mBEEF run on YAu2Al (space group Fm-3m) finished: energy of formation = -0.87 eV per atom